{"formula": "Ti2TaZn6 (10-10)", "sg": "P6/mmm, No. 191", "case": "6.3 Å thick", "xc": "optPBE-vdW", "theoretical band-gap energy [eV]": 0.0}
{"formula": "K2NiF4-type Ca2GeO4", "xc": "HSE06", "theoretical band-gap energy [eV]": 5.1}
{"formula": "La2ScAg (110)", "sg": "P4mm, No. 99", "case": "15.1 Å thick", "xc": "r²SCAN", "average nearest-neighbour interatomic distance [Å]": 3.057, "geometric slab thickness excluding atomic radii [Å]": 12.82, "shortest interatomic distance [Å]": 2.769}
{"formula": "BeZn4S3Te2", "sg": "R3m, No. 160", "xc": "HSE12s", "theoretical band-gap energy [eV]": 1.4}
{"formula": "MgHgS2", "sg": "Pna21", "case": "(010) surface, 12.2 Å film", "xc": "r²SCAN", "γ_surf [J m-2]": 0.4}
{"formula": "BeAg2I4 (101)", "sg": "I-42m, No. 121", "case": "16.7 Å thick", "xc": "SevenNet-0 (machine-learned potential)", "γ_surf [J m-2]": 0.0}
{"formula": "RuCo2CuAl4 (100)", "sg": "I4/mmm, No. 139", "case": "3.9 Å thick", "xc": "HSE03", "remark": "doubtful: it includes the strain energy of another functional's geometry", "γ_surf [J m-2]": 1.5}
{"formula": "Ca3ZnAl3Ge2 (10-10)", "sg": "P-62m, No. 189", "case": "6.0 Å thick", "xc": "PBEsol", "density of states within about 0.2 eV of the Fermi energy [states/eV per atom]": 0.881}
{"formula": "Ir2Si", "sg": "Pnma, No. 62", "case": "Mn atom occupying a Si lattice site (Mn_{Si}), on 1 of 8 sublattice sites", "xc": "r²SCAN", "a-axis lattice constant [Å]": 5.258, "b-axis length [Å]": 4.002, "lattice parameter c [Å]": 7.690, "average distance from the dopant site to its 7 nearest neighbors [Å]": 2.544, "per-atom volume change ΔV/V0 [%]": 0.253}
{"formula": "ordered PbSe0.5Te0.5", "sg": "Pmmn, No. 59", "case": "I atom occupying a Te lattice site (I_{Te}), on 1 of 8 sublattice sites", "xc": "r²SCAN+rVV10", "substitution energy [eV]": 0.0}
{"formula": "Ba2Ag2CoO2Se2 (100)", "sg": "I4/mmm, No. 139", "case": "8.1 Å thick", "xc": "PBEsol", "electron work function [eV]": 3.7}
{"formula": "ordered In0.8Al0.2As0.1P0.1Sb0.8", "sg": "C222, No. 21", "xc": "M06-SX", "theoretical band-gap energy [eV]": 0.7}
{"formula": "Ti2SbS", "sg": "R3m, No. 160", "xc": "LDA", "density of states within about 0.4 eV of the Fermi energy [states/eV per atom]": 0.716}
{"formula": "ordered Mg0.75Zn0.25O", "sg": "C2/c, No. 15", "case": "In atom occupying a Mg lattice site (In_{Mg}) (site 2 of 2), on 1 of 12 sublattice sites", "xc": "r²SCAN", "a-axis lattice constant [Å]": 10.48, "b-axis length [Å]": 6.058, "lattice parameter c [Å]": 5.253, "average distance from the dopant site to its 6 nearest neighbors [Å]": 2.223, "per-atom volume change ΔV/V0 [%]": 4.483}
{"formula": "Ca3Ir2Si4", "sg": "C2/m", "case": "neutral Ir-on-Ca antisite (15-fold site), 27-atom cell", "xc": "HISS", "density of states within about 0.4 eV of the Fermi energy [states/eV per atom]": 0.280}
{"formula": "Zn2Sn2GeO8 (100)", "sg": "C2/m, No. 12", "case": "5.2 Å thick", "xc": "AM05", "EA [eV]": 4.6}